DFT results

Co incorporated on the Al sublattice (Co(Al)) in Al3 Sc1 (Pm-3m, No. 221) (element-rich limits at μi = μi(pure element) or where a vacancy formation energy reaches zero, other compounds neglected) was studied in RPBE on r2SCAN geometries (remark: not checked against measurements), where its heat of solution of bulk cobalt at the Al-rich limit equals 0.04 eV and its heat of solution of bulk cobalt at the Sc-rich limit equals -0.54 eV. the reaction Co(iPr-amd)2* → Co(CH3CH(CH3)NC(CH2)NCH(CH3)CH3)(iPr-amd)* + H* on Si-terminated CoSi2(111) precovered with 5.4 Cl per nm² (1.49 nm² cell, iPr-amd: N,N'-diisopropylacetamidinate) was studied in optB88-vdW//rev-vdW-DF2 (remark: the same calculation in rev-vdW-DF2 missed its lab check on clean surfaces' barriers), where its apparent activation energy relative to the gas-phase reactant equals -1.31 eV. 1,3-dimethylimidazol-2-ylidene adsorbed on bare α-MoO3(010) (not dissociated, surface concentration 0.77E14 cm-2) was studied in RPBE-D3//r2SCAN+rVV10 (remark: its spin isn't that in which it was relaxed; the program warned about an electronic state), where its energy of adsorption, negative when adsorption is favorable equals -2.11 eV. cyclo[C(C(C)(CH3))CHCHC(C)CHCH]_ad + O_ad → cyclo[C(C(C)(CH3))CHCC(C)CHCH]_ad + OH_ad on the (10-11) surface of Ru was studied in harmonic transition-state theory on rev-vdW-DF2 (remark: this method missed its lab check on barriers), where its log10 of the forward reaction rate per site in s⁻¹ at unit coverages and 200 °C equals -3.3, its log10 of the forward reaction rate per site in s⁻¹ at unit coverages and 300 °C equals -0.5, its log10 of the forward reaction rate per site in s⁻¹ at unit coverages and 400 °C equals 1.6 and its log10 of the reverse rate constant in s⁻¹ at 300 °C, per site at unit coverages equals 5.2. the transfer of Be(BH4)2 from the crystal to the gas phase (crystallizing as chains in I41cd, with Z = 8 for the primitive cell) was studied in rev-vdW-DF2 (remark: this method missed its lab check on differences between like compounds; probably too high, as the crystal has no thermal expansion or disorder), where its ΔS_sub(298 K, 1 bar) equals 196 J/(mol K). Within rev-vdW-DF2//r2SCAN+rVV10, the reaction O-[C5H13O2Si]* + Hf(OtBu)4 → O-Hf(OtBu)3* + [C5H13O2Si]OtBu (Hf(OtBu)4 = tetrakis(tert-butoxo)hafnium) at a full inhibitor layer of trimethoxy(propyl)silane (bound by Si(nPr)(OMe)3 + H* → SiC5H13O2* + CH4O; 2.8 per nm²), less one molecule per cell, on a-SiO2 with an OH site density of 4.1 sites/nm² (slab cell with a surface area of 1.45 nm²) (remark: not checked against measurements; an unconfirmed saddle; one patch of a glass that a learned potential made; the slab has a lower form) is found to have an apparent barrier (transition state vs. separated reactants) of 1.71 eV. Within r2SCAN + a Boltzmann size-effect model, D022 HfGa3 (I4/mmm, No. 139) (J ∥ [010] on (100), single crystal, Fuchs-Sondheimer-type diffuse surfaces with p = 0) (remark: not checked against measurements; its bulk resistivity comes from a calculation that missed its lab check) is found to have a resistivity of a 5 nm wide square wire at 295 K of 45.9 uOhm cm, a resistivity of a 10 nm wide square wire at 295 K of 28.2 uOhm cm and a resistivity of a 20 nm wide square wire at 295 K of 19.2 uOhm cm. the reaction Mo(CH2CCH2)Cp(CO)2* → MoCp(CO)2* + CH2CCH2* on Mo(111) was studied in r2SCAN+rVV10//rev-vdW-DF2 (remark: the same calculation in rev-vdW-DF2 missed its lab check), where its reaction barrier measured from the adsorbed reactant equals 0.66 eV.